Computed values

crystal & system & theory & remark & result \\
\hline
an O vacancy near the interface of HfO2/SiO2 on Si0.75Ge0.25(001) strained to Si & 0.3 Å into the Si0.75Ge0.25 from interface 1, the upper (001) face of Si0.75Ge0.25 against SiO2, total charge 0, reaction: Si-Si + HF → Si-F + H-Si & r2SCAN+rVV10 & one path at one site in one model; not checked against measurements & formation energy of the initial state from the neutral site and gas-phase HF -0.07 eV; energy of the transition state with respect to the neutral site plus free HF 1.09 eV; final-state energy relative to the isolated neutral site and gas-phase HF -0.58 eV \\
a regular Ge-O bond near the interface of GeO2 on Ge(001) & 1.4 Å into the amorphous GeO2 from interface 1, total charge 0, reaction: Ge-O + HF → Ge-F + H-O & r²SCAN & one path at one site in one model; may include a change elsewhere in the stack; the bonds that change differ from those named; the reactants have a lower arrangement; not checked against measurements & formation energy of the initial state from the neutral site and gas-phase HF -0.26 eV \\
host Al-O bond close to the interface of an amorphous Al$_2$O$_3$ film on amorphous InGaZnO$_4$ & 0.3 Å into the amorphous InGaZnO4 from interface 1, total charge 0, reaction: among the atoms of Al-O + HF, a step that breaks In-O, In-O, In-O, In-O, In-O, O-Al and O-H and forms In-F, In-O, In-O, In-O, In-O, O-Al and O-H & HISS & one path at one site in one model; may include a change elsewhere in the stack; not checked against measurements & formation energy of the initial state from the neutral site and gas-phase HF -0.69 eV; final-state energy relative to the isolated neutral site and gas-phase HF -0.52 eV \\
regular Si-N bond near the interface of Si2N2O on Si(001) & 2.2 Å into the amorphous Si2N2O from interface 1, total charge 0, reaction: Si-N + HF → Si-F + H-N & r2SCAN+rVV10 & one path at one site in one model; the bonds that change differ from those named; may include a change elsewhere in the stack; not checked against measurements & formation energy of the initial state from the neutral site and gas-phase HF 0.58 eV; final-state energy relative to the isolated neutral site and gas-phase HF -1.24 eV \\
O vacancy near the interface of HfO$_2$ on SiO$_2$ on Si(001) & 2.6 Å into the amorphous SiO2 from interface 1, the upper (001) face of Si against SiO2, total charge 0, reaction: among the atoms of Si-Si + HF, a step that breaks F-H and forms Hf-O, O-Hf, Si-H and Si-F & HISS & one path at one site in one model; the reactants have a lower arrangement; not checked against measurements & formation energy of the initial state from the neutral site and gas-phase HF 0.44 eV \\
host Zn-O bond close to the interface of an amorphous HfO$_2$ film on amorphous In$_3$GaZn$_2$O$_8$ & 0.9 Å into the amorphous HfO2 from interface 1, total charge 0, reaction: among the atoms of Zn-O + HF, a step that breaks O-H and Hf-O and forms Zn-O, O-Hf and O-H & RPBE & one path at one site in one model; not checked against measurements & formation energy of the initial state from the neutral site and gas-phase HF -0.09 eV; final-state energy relative to the isolated neutral site and gas-phase HF -0.61 eV \\
host Zn-O bond close to the interface of an amorphous SiO$_2$ film on amorphous InGaZnO$_4$ & 0.6 Å into the amorphous SiO2 from interface 1, total charge 0, reaction: Zn-O + HF → Zn-F + H-O & r²SCAN & one path at one site in one model; not checked against measurements & formation energy of the initial state from the neutral site and gas-phase HF -0.26 eV; energy of the transition state with respect to the neutral site plus free HF 0.89 eV; final-state energy relative to the isolated neutral site and gas-phase HF 0.80 eV \\
host In-O bond close to the interface of an amorphous Al$_2$O$_3$ film on amorphous In$_3$GaZn$_2$O$_8$ & 3.3 Å into the amorphous In3GaZn2O8 from interface 2, total charge 0, reaction: among the atoms of In-O + HF, a step that breaks Zn-O and O-H and forms Zn-O, Zn-O and O-H & r²SCAN & one path at one site in one model; not checked against measurements & formation energy of the initial state from the neutral site and gas-phase HF -0.84 eV; final-state energy relative to the isolated neutral site and gas-phase HF -1.17 eV \\